First-principles data

According to binary-encounter-Bethe (BEB) theory on Hartree-Fock orbitals with an ωB97M-V threshold, gaseous TiCl4(NH3) (name: amminetetrachlorotitanium) (remark: not checked against measurements; Hartree-Fock's electronic state may differ from DFT's) has an electron collisional ionisation rate coefficient in a Maxwellian plasma with kT_e = 2 eV of 2.9e-16 m³/s, an electron collisional ionisation rate coefficient in a Maxwellian plasma with kT_e = 3 eV of 2.9e-15 m³/s, an electron collisional ionisation rate coefficient in a Maxwellian plasma with kT_e = 5 eV of 2.2e-14 m³/s and an electron collisional ionisation rate coefficient in a Maxwellian plasma with kT_e = 10 eV of 1.2e-13 m³/s.
According to scalar-relativistic Hartree-Fock, an isolated pair of neutral Ga and Lu atoms (lowest electronic state found, head-on collision, by centre-of-mass energy) (remark: not checked against measurements) has a distance of closest approach at 1 eV of 2.195 Å, a distance of closest approach at 3 eV of 2.019 Å, a distance of closest approach at 10 eV of 1.720 Å, a distance of closest approach at 30 eV of 1.416 Å, a distance of closest approach at 100 eV of 1.119 Å and a distance of closest approach at 300 eV of 0.875 Å.
According to r2SCAN ΔSCF on r2SCAN+rVV10 geometries, a surface Ru atom (bonded to H, 6 Al and 4 Ru, and to C of the adsorbate; 0.1 Å above the adsorbate-free surface's top heavy atom; one of 2 alike) beside intact adsorbed Sn(NMe2)4 on bare RuAl(110) (coverage 1.00 per nm²) (remark: its lab check passed, but had no case like this; partly dissociated, with a bond stretched by over 18%; at best metastable, as a reacted form is lower) has a Ru 3d5/2 core-level shift with respect to the substrate line of 0.05 eV, an initial-state part of BE(Ru 3d5/2) − BE(substrate Ru 3d5/2) of 0.11 eV and a relaxation contribution to the Ru 3d5/2 chemical shift with respect to the substrate peak of -0.06 eV.
According to r2SCAN on r2SCAN+rVV10 geometries, a C atom (in C8H21N2Si; bonded to N and 3 C; one of 2 alike) of reacted SiH2(NHtBu)2 (split into C8H21N2Si (on Si and Ti) and H (on Si)) on bare C54-TiSi2(001) (coverage 0.64 per nm²) (remark: the thin slab distorts; the surface is metastable, as it has a lower form; other products may be lower; the hole is probably overscreened in this small cell) has a Bader charge on C in the core-hole state, including the charge of the hole of -0.73 e and a number of electrons gained by the adsorbate on core-hole formation from Bader analysis, which overestimates the charge transfer of 0.61.
According to r2SCAN meta-GGA, an O atom (bonded to 3 In and 1 Ga; 3.45 Å from the defect) at an O vacancy holding one H (charge -1; as H on metal; the missing O was bonded to 3 In; nearest metals In at 1.7 Å, In at 1.9 Å, In at 2.4 Å, Ga at 3.4 Å and In at 3.4 Å) in amorphous ternary oxide containing indium and gallium in a mole ratio of 1 to 1 (remark: such values missed their lab check; a learned potential made the glass; metals trap two of the electrons, and in HSE06 such forms are almost never as stable as charge +1) has a ¹⁷O quadrupole coupling constant (C_Q) of 3.13 MHz and a quadrupolar asymmetry parameter η_Q of 0.88.
At the r2SCAN meta-GGA level, interstitial He (Heᵢ) diffusion in ordered Hf₀.₅Zr₀.₅O₂ (Pc, monoclinic) (an ordered alloy, path: the lowest for long-range travel within one plane, charge 0) (remark: a rival form or path lies close; not checked against measurements) shows a ΔV_m (> 0 if the migration barrier rises under compression) of -2.1 Å3, a rate of change of the diffusion barrier with equibiaxial tensile strain in the (001) plane of 123 meV/% and a strain derivative of the migration barrier for uniaxial stress along [100] (tensile strain positive) of -1 meV/%.
At the r2SCAN+rVV10 level, an Au monomer on Cu(100) (unreacted with the surface) (remark: this method missed its lab check) shows a binding energy relative to the free atom (positive = bound) of 3.78 eV.
According to r2SCAN-D4//ωB97X-D3(BJ), the dissociative attachment process e + CrOCl₃ → Cl + CrOCl₂⁻ in the gas phase (remark: not checked against measurements) has a thermochemical threshold at 0 K of 0.14 eV.
At the harmonic transition-state theory on RPBE//rev-vdW-DF2 level, NH₃(ads) → NH₂(ads) + H(ads) on acetylacetonate-covered Ir(111) (1.9 ligands/nm²) (1.61 nm² cell, acac: acetylacetonate) shows a base-10 logarithm of the forward reaction rate constant in s⁻¹ at 200 °C of 1.2, a base-10 logarithm of the forward reaction rate constant in s⁻¹ at 300 °C of 3.3, a base-10 logarithm of the forward reaction rate constant in s⁻¹ at 400 °C of 4.8 and a log10 of the reverse reaction rate per site in s⁻¹ at unit coverages and 300 °C of 5.7.
According to r2SCAN+rVV10//rev-vdW-DF2, the reaction MoO2Cl2(g) + H2(g) → Mo(s) + O2(g) + 2 HCl(g) (remark: this method missed its lab check, putting depositions too far uphill) has an electronic reaction energy ΔE_r of 5.29 eV, a Gibbs reaction energy at 200 °C, all gases at 1 bar each of 4.63 eV, a Gibbs reaction energy at 300 °C, all gases at 1 bar each of 4.50 eV and a Gibbs reaction energy at 400 °C, all gases at 1 bar each of 4.36 eV.
At the r2SCAN+rVV10 with PBEsol's Born charges and ε∞ level, perovskite SrTiO3 with 1 Ba for Sr in 4 formula units ((111) film at 0% biaxial strain, space group Pm, pseudocubic axes a ≤ b ≤ c, single domain at 0 K and fixed strain) (remark: this method missed its lab check; for one orientation of the dopants; seems to include a switch that may be irreversible; the cell is polar, so this may be a frozen ferroelectric's response; omits the quantum motion that keeps real SrTiO3 non-polar) shows an out-of-plane ε_r between E = −1 and +1 MV/cm of 348, an out-of-plane induced polarization at 1 MV/cm (stiffer sense) of 20.52 μC/cm² and an electrostatic energy density stored at 1 MV/cm in the dielectrically stiffer direction along the film normal of 4.30 J/cm³.
At the DFT (PBEsol) level, Zn-Mo co-doped h-BN-like AlN (12.5% Zn, 4.17% Mo of cation sites), constrained to be planar (zero stress, one Al₄₀Zn₆Mo₂N₄₈ special quasirandom structure (SQS)) (remark: not checked against measurements) shows a cell length a of 3.318 Å and a unit-cell dimension along the c axis of 4.254 Å.
According to r2SCAN meta-GGA, an H atom (neighbours Zn at 1.70 Å (which has 3 O), Zn at 1.73 Å (3 O); nearest O at 2.63 and 2.65 Å) with the most spin in its sphere at interstitial H (charge 0; as H on metal; nearest metals Zn at 1.7 Å, Zn at 1.7 Å, Ga at 3.1 Å, Ga at 3.2 Å and Zn at 3.4 Å) in am-InGaZnO₄ (remark: a learned potential made the glass; the structure isn't a minimum in HSE06; this form is never the stable one in HSE06) has an A_iso(¹H) of 398 MHz, a principal ¹H hyperfine coupling constant of least magnitude of 397 MHz, a ¹H hyperfine coupling tensor principal component (intermediate in magnitude) of 398 MHz and a ¹H A-tensor principal value (largest by absolute value) of 400 MHz.
According to RPBE on r2SCAN+rVV10 geometries, one Hf atom on free-standing 1L 1H-MoS₂ with a 21.8°-misoriented 5-7 tilt boundary with Mo-Mo bonds (remark: not checked against measurements; leaving the opening costs more) has an out-of-plane migration barrier through the layer from the landing site of 1.74 eV.
According to r2SCAN meta-GGA, a Ga atom (neighbours O at 1.87, 1.88, 1.98 and 2.04 Å; nearest metal Ga at 2.80 Å; 1.64 Å from the defect) at an O vacancy (charge +1; the missing O was bonded to 1 Ga and 2 Zn; nearest metals Ga at 1.6 Å, Zn at 1.9 Å, Zn at 1.9 Å, Zn at 3.4 Å and Zn at 3.5 Å) in amorphous ternary oxide containing gallium and zinc in a mole ratio of 1 to 1 (remark: not checked against measurements; a learned potential made the glass; this method's Ga and In couplings were 30 to 70% too small in two measured radicals; the isotropic part lacks core polarization; this form is never the stable one in HSE06) has a ⁶⁹Ga isotropic hyperfine coupling constant of 670 MHz, a gallium-69 principal hyperfine value of least magnitude of 643 MHz, a ⁶⁹Ga hyperfine principal value (intermediate in magnitude) of 646 MHz and a ⁶⁹Ga HFC tensor principal value of greatest magnitude of 721 MHz.
At the r2SCAN meta-GGA level, H at an interstitial site in amorphous In-Ga-Zn oxide (In:Ga:Zn = 5:1:6 at. ratio) (+1 charge state, OH with O bonded to Zn (2.01 Å) and In×2 (2.21/2.22 Å), d(H···O) = 1.92 Å to the next O) (remark: a learned potential made the glass; this method's wavenumbers just missed their lab check) shows an ω(O-H), harmonic stretch of 3372 cm-1, a length of the O–H bond of 0.984 Å and a Bader net charge on hydrogen of 0.61 e.
According to ωB97M-V//r2SCAN+rVV10, the reaction CH3* + H* → CH4(g) (recombinative desorption) at two bonded surface atoms (Ga-CH3 and N-H) on −3.0% in-plane-strained GaN(101̄0) with no spectator adsorbates (1.24 nm² supercell) (remark: r2SCAN+rVV10 missed its lab check on barriers) has an E_a of 2.69 eV and an E_b,rev referenced to the adsorbed products of 1.14 eV.
According to r2SCAN+rVV10, scandium-doped wurtzite GaN (58.3% of cation sites) (stress-free, Sc₂₈Ga₂₀N₄₈ SQS supercell, one configuration, monodomain) has a clamped-ion piezoelectric coefficient e33 of -0.58 C m⁻², an ionic contribution to the piezoelectric coefficient e33 of 4.60 C m⁻² and a clamped-ion elastic constant C33 of 297 GPa.
At the ωB97M-V/SMD//B3LYP-D4 with no outer waters level, [Cd(NO₃)₂(H₂O)₄] (solvent: water) (pentagonal bipyramidal, singlet, ligand bound by 3 O; ligand, in any protonation state: nitrate) shows a lowest Wiberg bond order from Cd to the ligand's O of 0.06, a highest Wiberg bond order from Cd to the ligand's O of 0.08, a lowest Cd–OH2 Wiberg bond index of 0.10 and a Cd–H₂O Wiberg bond order (highest value) of 0.11.
According to r2SCAN+rVV10//rev-vdW-DF2, antifluorite diiridium phosphide (remark: not checked against measurements) has a harmonic Gibbs free energy of formation at 200 °C from solid Ir and black phosphorus of -0.455 eV per atom, a harmonic Gibbs free energy of formation at 300 °C from solid Ir and black phosphorus of -0.454 eV per atom and a harmonic Gibbs free energy of formation at 400 °C from solid Ir and black phosphorus of -0.453 eV per atom.
At the transition-state theory on ωB97M(2)//PBE0-D3(BJ) level, the gas-phase reaction SiH3(OiPr) → SiH4 + Me2CO (remark: not checked against measurements) shows a common logarithm of the unimolecular rate coefficient in the high-pressure limit (s⁻¹), 200 °C of -19.1, a common logarithm of the unimolecular rate coefficient in the high-pressure limit (s⁻¹), 300 °C of -13.5 and a common logarithm of the unimolecular rate coefficient in the high-pressure limit (s⁻¹), 400 °C of -9.6.
According to rev-vdW-DF2 on r2SCAN+rVV10 geometries, the reaction Si-O + HF → Si-F + H-O of one molecule with one Si-O bond in amorphous SiO₂ structure of typical density obtained via bond-switching moves (one typical bond, r = 1.61 Å, θ(Si–O–Si) = 141°, nearest neighbors of attacked Si: 4 O, of leaving O: 2 Si) (remark: not checked against measurements; the glass is a bond-switching model) has a reactant complex energy with respect to the isolated molecule and the empty glass of -0.25 eV.
At the PBE0-D3(BJ)/SMD//B3LYP-D4 with no outer waters level, the reaction [SiO(OH)₃]⁻ + C₃H₆O₃ ⇌ [Si(C₃H₄O₃)(OH)₃]⁻ + H₂O in aqueous solution (ligand, in any protonation state: L-lactate) (remark: not checked against measurements, and ωB97M-V/SMD's mean absolute error on binding constants is 8.1 log units) shows a log K at 25 °C of 9.9.
At the rev-vdW-DF2 level, the surface reaction CHCHCHCHCHO_ads → CHCHCHCHCO_ads + H_ads on single-crystal Co(0001) (remark: not checked against measurements) shows a reaction energy relative to isolated adsorbed species, without coadsorbate interactions of -0.20 eV.
According to scalar-relativistic PBE0, a free pair of neutral selenium and lead atoms (pair energy minus the sum of the isolated-atom energies, lowest state found) (remark: not checked against measurements; lacks spin-orbit coupling, which matters here) has a V(r = 1.1 Å) of 151.7 eV, a V(r = 1.2 Å) of 97.29 eV, a V(r = 1.3 Å) of 62.78 eV, a V(r = 1.4 Å) of 40.26 eV, a V(r = 1.5 Å) of 25.22 eV and a V(r = 1.6 Å) of 15.04 eV.
According to r2SCAN+rVV10, atomic Cl adsorbed on fluorinated monoclinic HfO2(001), with 7.6 bridging F per nm² (adsorbate surface density 0.95 × 10¹⁸ m⁻²) (remark: one of several forms of this termination; the surface is metastable, as it has a lower form) has a net atoms-in-molecules (Bader) charge on the adsorbate of -0.30 e, an E_vac(after adsorption) − E_vac(before adsorption) of 0.19 eV and a size of the Hirshfeld-partitioned spin moment on the adsorbed species of 0.52 Bohr magnetons.
According to r2SCAN+rVV10, the reaction CH3Cl(g) → CH3* + Cl* (dissociative adsorption) at two neighbouring top atoms (bare Si and bare Si) on 4H-SiC(0001) with H on all other sites (0.98 nm² supercell) has a d_C-Si (new bond, final state) of 1.87 Å and a d_Cl-Si (new bond, final state) of 2.08 Å.
At the HSE06 hybrid DFT level, missing O atom near the interface of amorphous Al₂O₃ with amorphous InGa₃Zn₂O₈ (z = 1.9 Å into a-Al₂O₃ (z = 0 at interface 1), bonding neighbors: 2 Al, 1 Ga, E_F = 0 at the a-InGa₃Zn₂O₈ VBM, O₂ molecules as chemical potential reference) (remark: one site in one model; a nearby site is lower; a lower state of another sort isn't counted; a lower structure may be missing; not checked against measurements) shows a formation energy for a defect charge of +2 of -1.35 eV.
At the r2SCAN-D4//ωB97X-D3(BJ) level, the gas-phase dissociative electron attachment e⁻ + AlMe2(CF3) → AlMe2⁻ + CF3 (remark: not checked against measurements) shows a thermochemical threshold at 0 K of 2.54 eV.
At the DFT (PBEsol) level, interstitial boron at the prism-plane ⟨a⟩-type edge dislocation in ruthenium metal (P6₃/mmc, hexagonal) (1/3⟨11-20⟩(11̄00) slip system, line direction ξ = [0001], 1 defect per 8.5 Å of line length) shows a d_NN(B) in the bulk of 2.01 Å and a Löwdin charge of B in the bulk of -0.70 e.
At the r2SCAN meta-GGA level, an O atom (bonded to 2 Ga and 1 Zn; 2.72 Å from the defect) at an O vacancy holding two H (charge +2; as one H on metal and a hydroxyl; the missing O was bonded to 2 Ga and 1 Zn; nearest metals Ga at 1.7 Å, Zn at 1.9 Å, Ga at 2.5 Å, Ga at 3.1 Å and In at 3.5 Å) in amorphous oxide with a metal composition of In:Ga:Zn = 1:3:2 (remark: not checked against measurements; a learned potential made the glass; without the cell's charged background, about 0.2 eV higher per unit of positive charge; with the core hole its sign may differ) shows an initial-state ΔBE(O 1s) vs. the O mean in the defect-free film of 0.22 eV and an initial-state O 1s core-level binding energy shift relative to the same atom in the defect-free structure of 0.31 eV.
According to DFT-LDA, anatase TiO2 with 4 La for Ti and 2 O vacancies in 8 formula units (lowest arrangement found, stress-free) (remark: the same calculation in r2SCAN+rVV10 missed its lab check; the rutile cell is probably only metastable; the rutile cell is partly reconstructed; the anatase cell is probably only metastable; the anatase cell is partly reconstructed; these methods wrongly put other TiO2 phases below rutile) has an energy difference ΔE relative to the rutile structure of -181.9 meV per formula unit.